Computed values

According to a learned potential, on slabs that it relaxed and DFT didn't, TaInO4 (space group P4/m) has a mean surface energy γ of the equilibrium morphology (slabs relaxed by ML force field, not by DFT) of 0.70 J/m², a relative area of the predominant {hkl} family on the equilibrium crystal shape (ECS), from MLIP-optimized slabs without DFT reoptimization of 59 %, a flatness of the equilibrium crystal shape from slabs relaxed with a machine-learning potential rather than DFT of 1, an elongation of the Wulff polyhedron based on surface slabs relaxed by a machine-learned force field instead of DFT of 1.77 and a sphericity of the equilibrium crystal shape from slabs relaxed with a machine-learning potential rather than DFT of 0.86.

At the a learned potential, on slabs that it relaxed and DFT didn't level, CuTlF3 (space group I4/mcm) shows a mean surface energy γ of the equilibrium morphology (slabs relaxed by ML force field, not by DFT) of 0.46 J/m², a relative area of the predominant {hkl} family on the equilibrium crystal shape (ECS), from MLIP-optimized slabs without DFT reoptimization of 38 %, a flatness of the equilibrium crystal shape from slabs relaxed with a machine-learning potential rather than DFT of 1, an elongation of the Wulff polyhedron based on surface slabs relaxed by a machine-learned force field instead of DFT of 1.17 and a sphericity of the equilibrium crystal shape from slabs relaxed with a machine-learning potential rather than DFT of 0.94.

According to a learned potential, on slabs that it relaxed and DFT didn't, cubic Zn3N2 has a mean surface energy γ of the equilibrium morphology (slabs relaxed by ML force field, not by DFT) of 1.04 J/m², a relative area of the predominant {hkl} family on the equilibrium crystal shape (ECS), from MLIP-optimized slabs without DFT reoptimization of 96 %, a flatness of the equilibrium crystal shape from slabs relaxed with a machine-learning potential rather than DFT of 1, an elongation of the Wulff polyhedron based on surface slabs relaxed by a machine-learned force field instead of DFT of 1 and a sphericity of the equilibrium crystal shape from slabs relaxed with a machine-learning potential rather than DFT of 0.87.

At the a learned potential, on slabs that it relaxed and DFT didn't level, NiMg7O8 (space group P4/mmm) (face: (0 0 1)) shows a mean surface energy γ of the equilibrium morphology (slabs relaxed by ML force field, not by DFT) of 1.14 J/m², a relative area of the predominant {hkl} family on the equilibrium crystal shape (ECS), from MLIP-optimized slabs without DFT reoptimization of 66 %, a flatness of the equilibrium crystal shape from slabs relaxed with a machine-learning potential rather than DFT of 1.03, an elongation of the Wulff polyhedron based on surface slabs relaxed by a machine-learned force field instead of DFT of 1, a sphericity of the equilibrium crystal shape from slabs relaxed with a machine-learning potential rather than DFT of 0.81 and a {001} contribution to the surface area of the equilibrium crystal shape (ECS), from slabs optimized with an ML potential rather than DFT of 34 %.

According to a learned potential, on slabs that it relaxed and DFT didn't, BiZrY (space group I4/mmm) has a mean surface energy γ of the equilibrium morphology (slabs relaxed by ML force field, not by DFT) of 1.23 J/m², a relative area of the predominant {hkl} family on the equilibrium crystal shape (ECS), from MLIP-optimized slabs without DFT reoptimization of 31 %, a flatness of the equilibrium crystal shape from slabs relaxed with a machine-learning potential rather than DFT of 1.26, an elongation of the Wulff polyhedron based on surface slabs relaxed by a machine-learned force field instead of DFT of 1 and a sphericity of the equilibrium crystal shape from slabs relaxed with a machine-learning potential rather than DFT of 0.94.

At the a learned potential, on slabs that it relaxed and DFT didn't level, CuGdO3 (space group R-3c) shows a mean surface energy γ of the equilibrium morphology (slabs relaxed by ML force field, not by DFT) of 1.12 J/m², a relative area of the predominant {hkl} family on the equilibrium crystal shape (ECS), from MLIP-optimized slabs without DFT reoptimization of 61 %, a flatness of the equilibrium crystal shape from slabs relaxed with a machine-learning potential rather than DFT of 1.34, an elongation of the Wulff polyhedron based on surface slabs relaxed by a machine-learned force field instead of DFT of 1 and a sphericity of the equilibrium crystal shape from slabs relaxed with a machine-learning potential rather than DFT of 0.90.

According to a learned potential, on slabs that it relaxed and DFT didn't, CaFe4Ga2 (space group P42/mnm) has a mean surface energy γ of the equilibrium morphology (slabs relaxed by ML force field, not by DFT) of 1.51 J/m², a relative area of the predominant {hkl} family on the equilibrium crystal shape (ECS), from MLIP-optimized slabs without DFT reoptimization of 43 %, a flatness of the equilibrium crystal shape from slabs relaxed with a machine-learning potential rather than DFT of 1, an elongation of the Wulff polyhedron based on surface slabs relaxed by a machine-learned force field instead of DFT of 1.16 and a sphericity of the equilibrium crystal shape from slabs relaxed with a machine-learning potential rather than DFT of 0.96.

According to a learned potential, on slabs that it relaxed and DFT didn't, PtNi2Ba3O9 (space group P63/mmc) (face: (2 1 6)) has a mean surface energy γ of the equilibrium morphology (slabs relaxed by ML force field, not by DFT) of 0.98 J/m², a relative area of the predominant {hkl} family on the equilibrium crystal shape (ECS), from MLIP-optimized slabs without DFT reoptimization of 72 %, a flatness of the equilibrium crystal shape from slabs relaxed with a machine-learning potential rather than DFT of 1, an elongation of the Wulff polyhedron based on surface slabs relaxed by a machine-learned force field instead of DFT of 2.39, a sphericity of the equilibrium crystal shape from slabs relaxed with a machine-learning potential rather than DFT of 0.85 and a {216} contribution to the surface area of the equilibrium crystal shape (ECS), from slabs optimized with an ML potential rather than DFT of 7 %.

According to a learned potential, on slabs that it relaxed and DFT didn't, ZnSb2O4 (space group Pnma) has a mean surface energy γ of the equilibrium morphology (slabs relaxed by ML force field, not by DFT) of 0.43 J/m², a relative area of the predominant {hkl} family on the equilibrium crystal shape (ECS), from MLIP-optimized slabs without DFT reoptimization of 44 %, a flatness of the equilibrium crystal shape from slabs relaxed with a machine-learning potential rather than DFT of 1.14, an elongation of the Wulff polyhedron based on surface slabs relaxed by a machine-learned force field instead of DFT of 2.16 and a sphericity of the equilibrium crystal shape from slabs relaxed with a machine-learning potential rather than DFT of 0.84.

According to a learned potential, on slabs that it relaxed and DFT didn't, Hg2Rh4PrB2 (space group P6/mmm) has a mean surface energy γ of the equilibrium morphology (slabs relaxed by ML force field, not by DFT) of 1.32 J/m², a relative area of the predominant {hkl} family on the equilibrium crystal shape (ECS), from MLIP-optimized slabs without DFT reoptimization of 46 %, a flatness of the equilibrium crystal shape from slabs relaxed with a machine-learning potential rather than DFT of 1.92, an elongation of the Wulff polyhedron based on surface slabs relaxed by a machine-learned force field instead of DFT of 1 and a sphericity of the equilibrium crystal shape from slabs relaxed with a machine-learning potential rather than DFT of 0.86.

At the a learned potential, on slabs that it relaxed and DFT didn't level, 3C-SiC (space group F-43m) shows a mean surface energy γ of the equilibrium morphology (slabs relaxed by ML force field, not by DFT) of 3.59 J/m², a relative area of the predominant {hkl} family on the equilibrium crystal shape (ECS), from MLIP-optimized slabs without DFT reoptimization of 75 %, a flatness of the equilibrium crystal shape from slabs relaxed with a machine-learning potential rather than DFT of 1, an elongation of the Wulff polyhedron based on surface slabs relaxed by a machine-learned force field instead of DFT of 1 and a sphericity of the equilibrium crystal shape from slabs relaxed with a machine-learning potential rather than DFT of 0.95.

At the a learned potential, on slabs that it relaxed and DFT didn't level, Ni2Y3Si2I (space group P63/mmc) shows a mean surface energy γ of the equilibrium morphology (slabs relaxed by ML force field, not by DFT) of 0.93 J/m², a relative area of the predominant {hkl} family on the equilibrium crystal shape (ECS), from MLIP-optimized slabs without DFT reoptimization of 53 %, a flatness of the equilibrium crystal shape from slabs relaxed with a machine-learning potential rather than DFT of 2.8, an elongation of the Wulff polyhedron based on surface slabs relaxed by a machine-learned force field instead of DFT of 1 and a sphericity of the equilibrium crystal shape from slabs relaxed with a machine-learning potential rather than DFT of 0.79.

At the a learned potential, on slabs that it relaxed and DFT didn't level, Si3N4 (space group C2/m) shows a mean surface energy γ of the equilibrium morphology (slabs relaxed by ML force field, not by DFT) of 1.86 J/m², a relative area of the predominant {hkl} family on the equilibrium crystal shape (ECS), from MLIP-optimized slabs without DFT reoptimization of 50 %, a flatness of the equilibrium crystal shape from slabs relaxed with a machine-learning potential rather than DFT of 2.09, an elongation of the Wulff polyhedron based on surface slabs relaxed by a machine-learned force field instead of DFT of 1.17 and a sphericity of the equilibrium crystal shape from slabs relaxed with a machine-learning potential rather than DFT of 0.81.

At the a learned potential, on slabs that it relaxed and DFT didn't level, VMgSi2O6 (space group C2/c) shows a mean surface energy γ of the equilibrium morphology (slabs relaxed by ML force field, not by DFT) of 1.46 J/m², a relative area of the predominant {hkl} family on the equilibrium crystal shape (ECS), from MLIP-optimized slabs without DFT reoptimization of 35 %, a flatness of the equilibrium crystal shape from slabs relaxed with a machine-learning potential rather than DFT of 1.21, an elongation of the Wulff polyhedron based on surface slabs relaxed by a machine-learned force field instead of DFT of 1.2 and a sphericity of the equilibrium crystal shape from slabs relaxed with a machine-learning potential rather than DFT of 0.90.

According to a learned potential, on slabs that it relaxed and DFT didn't, Mo5O12 (space group P213) has a mean surface energy γ of the equilibrium morphology (slabs relaxed by ML force field, not by DFT) of 0.79 J/m², a relative area of the predominant {hkl} family on the equilibrium crystal shape (ECS), from MLIP-optimized slabs without DFT reoptimization of 40 %, a flatness of the equilibrium crystal shape from slabs relaxed with a machine-learning potential rather than DFT of 1, an elongation of the Wulff polyhedron based on surface slabs relaxed by a machine-learned force field instead of DFT of 1 and a sphericity of the equilibrium crystal shape from slabs relaxed with a machine-learning potential rather than DFT of 0.96.

At the a learned potential, on slabs that it relaxed and DFT didn't level, CuTi5Sb3 (space group P63/mcm) (face: (0 0 1)) shows a mean surface energy γ of the equilibrium morphology (slabs relaxed by ML force field, not by DFT) of 1.56 J/m², a relative area of the predominant {hkl} family on the equilibrium crystal shape (ECS), from MLIP-optimized slabs without DFT reoptimization of 51 %, a flatness of the equilibrium crystal shape from slabs relaxed with a machine-learning potential rather than DFT of 1, an elongation of the Wulff polyhedron based on surface slabs relaxed by a machine-learned force field instead of DFT of 1.08, a sphericity of the equilibrium crystal shape from slabs relaxed with a machine-learning potential rather than DFT of 0.94 and a {001} contribution to the surface area of the equilibrium crystal shape (ECS), from slabs optimized with an ML potential rather than DFT of 4 %.

According to a learned potential, on slabs that it relaxed and DFT didn't, AlMg3NaTe5 (space group P213) has a mean surface energy γ of the equilibrium morphology (slabs relaxed by ML force field, not by DFT) of 0.38 J/m², a relative area of the predominant {hkl} family on the equilibrium crystal shape (ECS), from MLIP-optimized slabs without DFT reoptimization of 99 %, a flatness of the equilibrium crystal shape from slabs relaxed with a machine-learning potential rather than DFT of 1, an elongation of the Wulff polyhedron based on surface slabs relaxed by a machine-learned force field instead of DFT of 1 and a sphericity of the equilibrium crystal shape from slabs relaxed with a machine-learning potential rather than DFT of 0.91.

According to a learned potential, on slabs that it relaxed and DFT didn't, VHfGe (space group I4/mmm) has a mean surface energy γ of the equilibrium morphology (slabs relaxed by ML force field, not by DFT) of 2.39 J/m², a relative area of the predominant {hkl} family on the equilibrium crystal shape (ECS), from MLIP-optimized slabs without DFT reoptimization of 48 %, a flatness of the equilibrium crystal shape from slabs relaxed with a machine-learning potential rather than DFT of 1.01, an elongation of the Wulff polyhedron based on surface slabs relaxed by a machine-learned force field instead of DFT of 1 and a sphericity of the equilibrium crystal shape from slabs relaxed with a machine-learning potential rather than DFT of 0.94.

According to a learned potential, on slabs that it relaxed and DFT didn't, Hg2Nb3B4 (space group P-3m1) (face: (0 0 1)) has a mean surface energy γ of the equilibrium morphology (slabs relaxed by ML force field, not by DFT) of 1.59 J/m², a relative area of the predominant {hkl} family on the equilibrium crystal shape (ECS), from MLIP-optimized slabs without DFT reoptimization of 49 %, a flatness of the equilibrium crystal shape from slabs relaxed with a machine-learning potential rather than DFT of 2.29, an elongation of the Wulff polyhedron based on surface slabs relaxed by a machine-learned force field instead of DFT of 1, a sphericity of the equilibrium crystal shape from slabs relaxed with a machine-learning potential rather than DFT of 0.83 and a {001} contribution to the surface area of the equilibrium crystal shape (ECS), from slabs optimized with an ML potential rather than DFT of 49 %.

At the a learned potential, on slabs that it relaxed and DFT didn't level, RuRbF4 (space group Amm2) shows a mean surface energy γ of the equilibrium morphology (slabs relaxed by ML force field, not by DFT) of 0.46 J/m², a relative area of the predominant {hkl} family on the equilibrium crystal shape (ECS), from MLIP-optimized slabs without DFT reoptimization of 29 %, a flatness of the equilibrium crystal shape from slabs relaxed with a machine-learning potential rather than DFT of 1.02, an elongation of the Wulff polyhedron based on surface slabs relaxed by a machine-learned force field instead of DFT of 1.11 and a sphericity of the equilibrium crystal shape from slabs relaxed with a machine-learning potential rather than DFT of 0.95.

At the a learned potential, on slabs that it relaxed and DFT didn't level, Ag2NdBa2 (space group P4/mbm) (face: (0 0 1)) shows a mean surface energy γ of the equilibrium morphology (slabs relaxed by ML force field, not by DFT) of 0.65 J/m², a relative area of the predominant {hkl} family on the equilibrium crystal shape (ECS), from MLIP-optimized slabs without DFT reoptimization of 27 %, a flatness of the equilibrium crystal shape from slabs relaxed with a machine-learning potential rather than DFT of 1, an elongation of the Wulff polyhedron based on surface slabs relaxed by a machine-learned force field instead of DFT of 1.09, a sphericity of the equilibrium crystal shape from slabs relaxed with a machine-learning potential rather than DFT of 0.97 and a {001} contribution to the surface area of the equilibrium crystal shape (ECS), from slabs optimized with an ML potential rather than DFT of 3 %.

According to a learned potential, on slabs that it relaxed and DFT didn't, BeSe (space group Pmmn) has a mean surface energy γ of the equilibrium morphology (slabs relaxed by ML force field, not by DFT) of 0.59 J/m², a relative area of the predominant {hkl} family on the equilibrium crystal shape (ECS), from MLIP-optimized slabs without DFT reoptimization of 42 %, a flatness of the equilibrium crystal shape from slabs relaxed with a machine-learning potential rather than DFT of 1.71, an elongation of the Wulff polyhedron based on surface slabs relaxed by a machine-learned force field instead of DFT of 1.11 and a sphericity of the equilibrium crystal shape from slabs relaxed with a machine-learning potential rather than DFT of 0.85.

According to a learned potential, on slabs that it relaxed and DFT didn't, TiAl6Cu10Te16 (space group I-43m) has a mean surface energy γ of the equilibrium morphology (slabs relaxed by ML force field, not by DFT) of 0.52 J/m², a relative area of the predominant {hkl} family on the equilibrium crystal shape (ECS), from MLIP-optimized slabs without DFT reoptimization of 100 %, a flatness of the equilibrium crystal shape from slabs relaxed with a machine-learning potential rather than DFT of 1, an elongation of the Wulff polyhedron based on surface slabs relaxed by a machine-learned force field instead of DFT of 1 and a sphericity of the equilibrium crystal shape from slabs relaxed with a machine-learning potential rather than DFT of 0.90.

According to a learned potential, on slabs that it relaxed and DFT didn't, Zr12Pb3O10 (space group Fm-3m) has a mean surface energy γ of the equilibrium morphology (slabs relaxed by ML force field, not by DFT) of 1.42 J/m², a relative area of the predominant {hkl} family on the equilibrium crystal shape (ECS), from MLIP-optimized slabs without DFT reoptimization of 50 %, a flatness of the equilibrium crystal shape from slabs relaxed with a machine-learning potential rather than DFT of 1, an elongation of the Wulff polyhedron based on surface slabs relaxed by a machine-learned force field instead of DFT of 1 and a sphericity of the equilibrium crystal shape from slabs relaxed with a machine-learning potential rather than DFT of 0.95.